Simulation summary

FeCo3La4O12 [No. 2] was studied in r²SCAN+U shifted to the HSE06 gap, where its computed onset above band gap equals 0.47 eV, its onset of direct absorption at 10 per μm equals 3.36 eV, its direct absorption at 589 nm equals 0.00 per μm and its efficiency of an ideal solar cell 0.5 μm thick by direct absorption equals 5.9 %.
PuPbRb2O6 [No. 166] was studied in r²SCAN shifted to the HSE06 gap, where its computed onset above band gap equals 0.18 eV, its onset of direct absorption at 10 per μm equals 1.30 eV, its direct absorption at 589 nm equals 5.7 per μm and its efficiency of an ideal solar cell 0.5 μm thick by direct absorption equals 22.9 %.
Within r²SCAN shifted to the HSE06 gap, Cu2SrSe2 [No. 139] is found to have a computed onset above band gap of 0.04 eV, an onset of direct absorption at 10 per μm of 2.32 eV, a direct absorption at 589 nm of 9.1 per μm and an efficiency of an ideal solar cell 0.5 μm thick by direct absorption of 25.4 %.
Y3CrS6 [Pnnm] was studied in r²SCAN shifted to the HSE06 gap, where its computed onset above band gap equals 0.74 eV, its onset of direct absorption at 10 per μm equals 2.74 eV, its direct absorption at 589 nm equals 3.2 per μm and its efficiency of an ideal solar cell 0.5 μm thick by direct absorption equals 14.4 %.
K4SI2 [I4/mmm] was studied in r²SCAN+rVV10 shifted to the HSE06 gap, where its computed onset above band gap equals 0.14 eV, its onset of direct absorption at 10 per μm equals 5.09 eV, its direct absorption at 589 nm equals 0.00 per μm and its efficiency of an ideal solar cell 0.5 μm thick by direct absorption equals 9.0 %.
Within r²SCAN shifted to the HSE06 gap, Ag8BaS5 [No. 11] is found to have a computed onset above band gap of 0.75 eV, an onset of direct absorption at 10 per μm of 2.60 eV, a direct absorption at 589 nm of 1.3 per μm and an efficiency of an ideal solar cell 0.5 μm thick by direct absorption of 12.8 %.
Cu2Zn3As4O16 [No. 1] was studied in r²SCAN shifted to the HSE06 gap, where its computed onset above band gap equals 0.04 eV, its onset of direct absorption at 10 per μm equals 2.31 eV, its direct absorption at 589 nm equals 0.00 per μm and its efficiency of an ideal solar cell 0.5 μm thick by direct absorption equals 19.5 %.
Within r²SCAN+U+rVV10 shifted to the HSE06 gap, FeCo5O12 [No. 12] is found to have a computed onset above band gap of 0.22 eV, an onset of direct absorption at 10 per μm of 2.27 eV, a direct absorption at 589 nm of 0.00 per μm and an efficiency of an ideal solar cell 0.5 μm thick by direct absorption of 16.1 %.
Within r²SCAN+U shifted to the HSE06 gap, CoFeGe2O6 [C2/c] is found to have a computed onset above band gap of 1.10 eV, an onset of direct absorption at 10 per μm of 4.66 eV, a direct absorption at 589 nm of 0.081 per μm and an efficiency of an ideal solar cell 0.5 μm thick by direct absorption of 5.6 %.
VCu2LiSe4 [No. 111] was studied in r²SCAN shifted to the HSE06 gap, where its computed onset above band gap equals 0.78 eV, its onset of direct absorption at 10 per μm equals 2.50 eV, its direct absorption at 589 nm equals 0.037 per μm and its efficiency of an ideal solar cell 0.5 μm thick by direct absorption equals 9.8 %.
TiBa3S5 [No. 140] was studied in r²SCAN+rVV10 shifted to the HSE06 gap, where its computed onset above band gap equals 0.48 eV, its onset of direct absorption at 10 per μm equals 2.95 eV, its direct absorption at 589 nm equals 0.00 per μm and its efficiency of an ideal solar cell 0.5 μm thick by direct absorption equals 8.8 %.
Within r²SCAN shifted to the HSE06 gap, K3MnN3 [C2/m] is found to have a computed onset above band gap of 0.20 eV, an onset of direct absorption at 10 per μm of 2.78 eV, a direct absorption at 589 nm of 0.00 per μm and an efficiency of an ideal solar cell 0.5 μm thick by direct absorption of 9.9 %.
Within r²SCAN+U+rVV10 shifted to the HSE06 gap, LiMnIn2Br5 [Cmc21] is found to have a computed onset above band gap of 0.38 eV, an onset of direct absorption at 10 per μm of 3.49 eV, a direct absorption at 589 nm of 0.00 per μm and an efficiency of an ideal solar cell 0.5 μm thick by direct absorption of 7.4 %.
Within r²SCAN+rVV10 shifted to the HSE06 gap, ZrSnSeS3 [Pmn21] is found to have a computed onset above band gap of 0.70 eV, an onset of direct absorption at 10 per μm of 2.06 eV, a direct absorption at 589 nm of 10 per μm and an efficiency of an ideal solar cell 0.5 μm thick by direct absorption of 14.0 %.
Within r²SCAN+rVV10 shifted to the HSE06 gap, CeBaNa2Cl8 [No. 10] is found to have a computed onset above band gap of 0.44 eV, an onset of direct absorption at 10 per μm of 2.35 eV, a direct absorption at 589 nm of 3.0 per μm and an efficiency of an ideal solar cell 0.5 μm thick by direct absorption of 18.3 %.
Within r²SCAN+U shifted to the HSE06 gap, CoRuF5 [C2/c] is found to have a computed onset above band gap of 0.05 eV, an onset of direct absorption at 10 per μm of 4.17 eV, a direct absorption at 589 nm of 0.00 per μm and an efficiency of an ideal solar cell 0.5 μm thick by direct absorption of 4.3 %.
Within r²SCAN+U+rVV10 shifted to the HSE06 gap, Co2TlCsCl8 [No. 2] is found to have a computed onset above band gap of 0.00 eV, an onset of direct absorption at 10 per μm of 2.07 eV, a direct absorption at 589 nm of 9.9 per μm and an efficiency of an ideal solar cell 0.5 μm thick by direct absorption of 22.0 %.
ZrCoKS3 [No. 11] was studied in r²SCAN shifted to the HSE06 gap, where its computed onset above band gap equals 0.12 eV, its onset of direct absorption at 10 per μm equals 1.83 eV, its direct absorption at 589 nm equals 6.2 per μm and its efficiency of an ideal solar cell 0.5 μm thick by direct absorption equals 28.3 %.
Within r²SCAN+U shifted to the HSE06 gap, MoZrCeO6 [No. 102] is found to have a computed onset above band gap of 0.23 eV, an onset of direct absorption at 10 per μm of 2.05 eV, a direct absorption at 589 nm of 16 per μm and an efficiency of an ideal solar cell 0.5 μm thick by direct absorption of 25.0 %.
TaScSr2S6 [No. 14] was studied in r²SCAN shifted to the HSE06 gap, where its computed onset above band gap equals 0.05 eV, its onset of direct absorption at 10 per μm equals 2.04 eV, its direct absorption at 589 nm equals 16 per μm and its efficiency of an ideal solar cell 0.5 μm thick by direct absorption equals 26.5 %.
Within r²SCAN shifted to the HSE06 gap, Am5As2O10Cl [No. 12] is found to have a computed onset above band gap of 0.10 eV, an onset of direct absorption at 10 per μm of 2.74 eV, a direct absorption at 589 nm of 0.00 per μm and an efficiency of an ideal solar cell 0.5 μm thick by direct absorption of 8.3 %.
OsLiKBr6 [No. 163] was studied in r²SCAN+rVV10 shifted to the HSE06 gap, where its computed onset above band gap equals 0.02 eV, its onset of direct absorption at 10 per μm equals 1.52 eV, its direct absorption at 589 nm equals 0.00 per μm and its efficiency of an ideal solar cell 0.5 μm thick by direct absorption equals 17.4 %.
Within r²SCAN+U shifted to the HSE06 gap, CrMnBi2O6 [No. 1] is found to have a computed onset above band gap of 0.35 eV, an onset of direct absorption at 10 per μm of 2.91 eV, a direct absorption at 589 nm of 0.00 per μm and an efficiency of an ideal solar cell 0.5 μm thick by direct absorption of 12.9 %.
Within r²SCAN+rVV10 shifted to the HSE06 gap, PaLi2Rb2S4 [No. 12] is found to have a computed onset above band gap of 0.33 eV, an onset of direct absorption at 10 per μm of 4.91 eV, a direct absorption at 589 nm of 0.00 per μm and an efficiency of an ideal solar cell 0.5 μm thick by direct absorption of 8.1 %.